Task: estimate the r²SCAN+rVV10 result for IrHCl₆ (C2/m).
Answer: magnitude of the Ir spin magnetic moment with spin-orbit coupling 0.61 μ_B